| Formula | Symmetry | Theory | Remark | Static permittivity | observed |
|---|---|---|---|---|---|
| Cu2InGaO4 | P2/m | PBEsol | doubtful | 10.1 | - |
| scheelite LuNbO4 | - | PBEsol | - | 23.1 | LuNbO4 (C2/c): static permittivity = 17.4 (ceramic, microwave frequency (GHz)) |